Calculated properties

KNaPdS2 [#59] by r²SCAN+rVV10 => volumetric mass density 3.60 g/cm³, formation energy with respect to competing phases 13 meV/atom, cohesive energy (E_coh) 3.55 eV atom⁻¹
low-temperature phase manganese bismuth by r2SCAN => volumetric mass density 9.01 g/cm³, cohesive energy (E_coh) 2.80 eV atom⁻¹, DOS at the Fermi level 0.375 per eV per atom; vs observed: density 8.8 g/cm³ (hexagonal)
rocksalt holmium arsenide by PBE => volumetric mass density 8.21 g/cm³, formation energy with respect to competing phases -376 meV/atom, DOS at the Fermi level 0.11 per eV per atom
LiAlC [#166] by r²SCAN+rVV10 => volumetric mass density 2.48 g/cm³, formation energy with respect to competing phases 8 meV/atom, cohesive energy (E_coh) 4.59 eV atom⁻¹
CaSm2BeO5 [#62] by HSE06 => volumetric mass density 6.82 g/cm³, formation energy with respect to competing phases 53 meV/atom
delafossite cuprous ferrite by PBE => volumetric mass density 5.42 g/cm³, formation energy with respect to competing phases 43 meV/atom, cohesive energy (E_coh) 4.57 eV atom⁻¹; vs observed: density 5.503 g/cm³ (delafossite, calculated from lattice constants, X-ray cell)
B33 ZrNi by r2SCAN => volumetric mass density 7.52 g/cm³, formation energy with respect to competing phases -68 meV/atom, cohesive energy (E_coh) 5.63 eV atom⁻¹, DOS at the Fermi level 0.49 per eV per atom; vs observed: cohesive energy 5.88 eV per atom (B33 (CrB type))
germanium difluoride (GeF2) [#92] by PBE => volumetric mass density 3.24 g/cm³, formation energy with respect to competing phases -28 meV/atom, cohesive energy (E_coh) 4.11 eV atom⁻¹; vs observed: GeF2 (P212121): cohesive energy 4.19 eV per atom (heats of formation); GeF2 (orthorhombic, P212121): density 3.64 g/cm³ (298 K)
Ti4MnN2 [#139] by r2SCAN => volumetric mass density 5.57 g/cm³, formation energy with respect to competing phases 8 meV/atom, cohesive energy (E_coh) 5.75 eV atom⁻¹, DOS at the Fermi level 0.35 per eV per atom
KBe4As3 [#123] by r²SCAN+rVV10 => volumetric mass density 3.63 g/cm³, formation energy with respect to competing phases -38 meV/atom, cohesive energy (E_coh) 3.57 eV atom⁻¹
ThCr2Si2-type LaPd2As2 by r2SCAN => volumetric mass density 8.51 g/cm³, formation energy with respect to competing phases 24 meV/atom, cohesive energy (E_coh) 4.56 eV atom⁻¹, DOS at the Fermi level 0.30 per eV per atom
Li2SrS2 [#164] by r²SCAN+rVV10 => volumetric mass density 2.72 g/cm³, formation energy with respect to competing phases 20 meV/atom, cohesive energy (E_coh) 4.14 eV atom⁻¹
GdNbN2 [#194] by PBE => volumetric mass density 9.22 g/cm³, formation energy with respect to competing phases -19 meV/atom, cohesive energy (E_coh) 6.67 eV atom⁻¹, DOS at the Fermi level 0.02 per eV per atom
PbO [P-1] by r²SCAN+rVV10 => volumetric mass density 8.70 g/cm³, cohesive energy (E_coh) 4.14 eV atom⁻¹; vs observed: PbO (phase not stated): density 9.53 g/cm³, cohesive energy 661.5 kJ/mol (standard enthalpy of atomisation at 298 K)
MnO [P-6m2] by r²SCAN+U => volumetric mass density 5.35 g/cm³, formation energy with respect to competing phases 56 meV/atom; vs observed: MnO (Fm-3m): density 5.4 g/cm³ (given as specific gravity)
P2NBrCl6 [#15] by r²SCAN+D4 => volumetric mass density 2.16 g/cm³, formation energy with respect to competing phases 13 meV/atom
Na2Mg2TeO6 [#20] by r2SCAN => volumetric mass density 4.00 g/cm³, formation energy with respect to competing phases 9 meV/atom, cohesive energy (E_coh) 4.38 eV atom⁻¹
molybdenum(VI) oxide (MoO3) [#11], no spin by r²SCAN+rVV10 => volumetric mass density 4.49 g/cm³, cohesive energy (E_coh) 5.66 eV atom⁻¹; vs observed: MoO3 (orthorhombic, Pnma): density 4.692 g/cm³, cohesive energy 2136 kJ/mol (atomization energy at 0 K)
BaTl2 [P63/mmc] by PBE => volumetric mass density 8.42 g/cm³, formation energy with respect to competing phases -45 meV/atom, cohesive energy (E_coh) 2.37 eV atom⁻¹, DOS at the Fermi level 0.20 per eV per atom
Mn3O(CN2)2 [P-3m1] by r2SCAN => volumetric mass density 3.90 g/cm³, formation energy with respect to competing phases 31 meV/atom, cohesive energy (E_coh) 5.30 eV atom⁻¹
CsPbClF2 [P4/mbm] by r²SCAN+rVV10 => volumetric mass density 5.26 g/cm³, formation energy with respect to competing phases 106 meV/atom, cohesive energy (E_coh) 3.78 eV atom⁻¹
manganese hexafluorozirconate (MnZrF6) [#74] by r2SCAN => volumetric mass density 2.48 g/cm³, formation energy with respect to competing phases 81 meV/atom, cohesive energy (E_coh) 5.31 eV atom⁻¹; vs observed: MnZrF6 (cubic, ordered ReO3 type, Fm-3m): density 3.177 g/cm³ (X-ray density)
CePd3Si2 [Imma] by r2SCAN => volumetric mass density 8.30 g/cm³, formation energy with respect to competing phases 85 meV/atom, cohesive energy (E_coh) 5.08 eV atom⁻¹, DOS at the Fermi level 0.54 per eV per atom
Cr2V3F12 [P2] by r²SCAN+U => volumetric mass density 4.01 g/cm³